Simulation summary

With DFT (PBEsol), we obtain for Be3MnAu3Hg in #146 (ε_biax = +3% in the (0001) plane) an εzz (z normal to the (0001) plane) of -2.760 %. With DFT (PBEsol), we obtain for Hf2NbMoN4 in #187 (ε_biax = +1% in the (0001) plane) an εzz (z normal to the (0001) plane) of -0.637 %. Calculations on Mo3ReS8 in #187 (ε_biax = +1.5% in the (0001) plane) with PBE+D3(BJ) yield an εzz (z normal to the (0001) plane) of -0.616 %. Calculations on GaScAl2O6 in R3 (-1% biaxial strain in the (0001) plane) with DFT (PBEsol) yield an εzz (z normal to the (0001) plane) of 0.722 %.